r2SCAN+rVV10 predicts that Ge1 S4 Tl2 Zn1 (I$\bar{4}$2m) has an in-plane (ab) hole effective mass of 0.51 m0 and a m*$_h$,∥c of 6.8 m0.
r2SCAN gives Fe3InSnS2 (R-3m) a ρλ product along the least favorable axis of 64.3 ×10⁻¹⁶ Ω m² and a transport spin polarisation of 94 %.
r2SCAN+rVV10 gives CaAgSn2Te4 (P2/m) an absorptive part of the interband relative permittivity at 3 eV of 22 and an absorptive part of the interband relative permittivity at 5 eV of 6.4.
r2SCAN predicts that Au7 Pd5 (C2/m) has a ⟨V$_{Bader}$⟩(Pd) of 15.4 Å3 and a ⟨V$_{Bader}$⟩(Au) of 17.4 Å3.
r2SCAN gives Er$_2$(C$_2$O$_4$)(HPO$_3$)$_2$·4H$_2$O (P$\bar{1}$) an electron DOS mass m$_{de}$ of 11 m0, a conduction band effective density of states N$_c$ at 300 K of 8.6e+20 cm⁻³, an E$_{CB2}$ − E$_{CB1}$ of 2.48 eV, a hole eff. mass of 12 m0, a m$_h$* (DOS) of 12 m0 and an effective valence band density of states (300 K) of 9.9e+20 cm⁻³.
r2SCAN+rVV10 gives Br6 Cd1 In2 Sn1 (P4mm) a theoretical band gap E$_g$ of 1.3 eV.
r2SCAN gives Ti2TaSn (P4/mmm) a N(E$_F$) with SOC of 0.64 per eV per atom.
r2SCAN gives Au1 C1 Ru1 Sc2 (P4/mmm) a ⟨V$_{Bader}$⟩(Sc) of 10.3 Å3, a ⟨V$_{Bader}$⟩(Ru) of 19.1 Å3, a ⟨V$_{Bader}$⟩(Au) of 28.3 Å3 and a ⟨V$_{Bader}$⟩(C) of 11.8 Å3.
r2SCAN+U+rVV10 predicts that C$_4$H$_{14}$N$_2$O$_{10}$S$_2$V (P$\bar{1}$) has an E_above_hull of 114 meV per atom and a ρ$_{calc}$ of 2.03 g/cm³.
r2SCAN+rVV10 gives Ba2 O1 Te1 (Cmcm) an electron DOS mass m$_{de}$ of 0.57 m0, a conduction band effective density of states N$_c$ at 300 K of 1.1e+19 cm⁻³, an E$_{CB2}$ − E$_{CB1}$ of 0.30 eV, a hole eff. mass of 0.59 m0, a m$_h$* (DOS) of 1.3 m0 and an effective valence band density of states (300 K) of 3.8e+19 cm⁻³.
r2SCAN+rVV10 gives CH3LiO3 (Pna21) a hydrostatic pressure coefficient of the energy gap of -45.5 meV/GPa, a theoretical volume deformation potential of the band gap a$_V$ of 0.98 eV, a theoretical direct-gap volume deformation potential a$_V$ of 0.74 eV and a bulk modulus under hydrostatic loading of 21.6 GPa.
r2SCAN predicts that Ba3 Mg1 O9 Ti1 W1 (P6$_3$mc) has an E$_g$ (r2SCAN, no SOC) of 3.33 eV.
r2SCAN+rVV10 gives Sc2HfSb3 (I4/mmm) a shear modulus of elasticity of 47.8 GPa, a modulus of elasticity in tension of 120 GPa, a Poisson's ratio of 0.26, a ρ$_{calc}$ of 7.11 g/cm³, a bulk modulus under hydrostatic loading of 83.4 GPa and an elastic anisotropy index Aᵁ of 1.4.
r2SCAN predicts that MnRh6Zn (P4/mmm) has a ⟨V$_{Bader}$⟩(Mn) of 9.7 Å3, a ⟨V$_{Bader}$⟩(Rh) of 14.9 Å3 and a ⟨V$_{Bader}$⟩(Zn) of 10.2 Å3.
r2SCAN+rVV10 predicts that Cl3 Cs1 In2 (Pmc2$_1$) has an electron band mass of 0.90 m0.
HSE06 gives Au1 Cs3 K2 Sb2 (R$\bar{3}$m) a theoretical lowest direct bandgap of 2.01 eV, a theoretical E$_{gap}$ with SO coupling of 1.61 eV and a theoretical lowest direct energy gap with spin–orbit effects of 1.71 eV.
r2SCAN gives Hf6NiBi2 (P-62m) a volume of 21 Å3/atom.
r2SCAN predicts that Pd8 Pt1 V2 (C2/m) has a volume of 15 Å3/atom.
r2SCAN+rVV10 gives Ba3 O1 Si1 (Imma) a nearest-neighbour Ba–O distance of 2.70 angstrom and a nearest-neighbour Ba–Si distance of 3.26 angstrom.
r2SCAN+rVV10 predicts that Ag2 Ge1 Rb2 S4 (C2/c) has an E_above_hull of 0.0 meV per atom, an E$_{coh}$ per atom of 3.51 eV per atom and a ρ$_{calc}$ of 4.22 g/cm³. In the lab, Ag2 Ge1 Rb2 S4 (monoclinic) shows a density of 4.159 g/cm³ (X-ray density).
r2SCAN gives Hf3 Mn2 Si4 (C2/m) a N(E$_F$) with SOC of 0.49 per eV per atom and a cohesive energy E$_c$ including the spin-orbit interaction of 5.39 eV per atom.
r2SCAN predicts that Cu1 Ir5 Zr6 (Immm) has an EFG tensor eigenvalue V$_{zz}$ for Cu of 0.69 ×10²¹ V/m², an asymmetry parameter η of the Cu EFG tensor of 0.06, a size of the Cu NMR quadrupolar coupling C$_Q$ of 3.66 MHz and a highest Cu NQR frequency of 1.83 MHz.
r2SCAN+rVV10 predicts that C$_{13}$H$_{14}$N$_6$O$_6$ (P$\bar{1}$) has a nearest-neighbour H–O distance of 0.99 angstrom, a nearest-neighbour H–N distance of 1.03 angstrom, a nearest-neighbour C–H distance of 1.08 angstrom, a nearest-neighbour C–O distance of 1.22 angstrom, a shortest N–N bond length of 1.32 angstrom and a nearest-neighbour C–N distance of 1.34 angstrom.
r2SCAN predicts that C1 Co2 P1 Y1 (Cmcm) has a total magnetic moment per atom of 0.0 μ_B/atom.
r2SCAN gives Al6 Fe6 Nb1 (Immm) a ρλ product along the least favorable axis of 22.3 ×10⁻¹⁶ Ω m² and a transport spin polarisation of -3 %.
r2SCAN + SOC predicts that Mg3 Se2 Te1 (Cc) has a spin splitting ΔE$_{VB}$ of 0.00 meV and a conduction-electron spin splitting of 0.00 meV.
r2SCAN gives Al1 Ni1 Y1 (Pbcm) an E$_f$ of -0.6 eV per atom.
r2SCAN predicts that Ga1 Mg14 V1 (Amm2) has a volume of 21 Å3/atom.
r2SCAN+rVV10 predicts that In2 Nb2 S6 Ta1 (R32) has a DOS-weighted average of E − E$_F$ over occupied S 3p states of -3.82 eV.
r2SCAN+rVV10 predicts that IrAsS4 (C2/m) has a nearest-neighbour As–S distance of 2.35 angstrom and a nearest-neighbour Ir–S distance of 2.35 angstrom.
r2SCAN gives Ca2 Ga1 Pt2 Zn3 (Cm) a single-crystal elastic constant C11 of 74.5 GPa, a single-crystal elastic constant C12 of 37.7 GPa, a single-crystal elastic constant C13 of 21.5 GPa, a single-crystal elastic constant C22 of 118 GPa, a single-crystal elastic constant C23 of 77.8 GPa and a single-crystal elastic constant C33 of 79.2 GPa.
r2SCAN predicts that Ba1 Cu2 Sn2 (P4/nmm) has a theoretical band gap E$_g$ of 0.0 eV.